Calculations on the Ti$_{13}$Co$_8$Al$_9$ (10$\bar{1}$1) surface in R3m, no. 160 with RPBE yield a hydrogen adsorption energy calculated with the RPBE functional of -0.863 eV.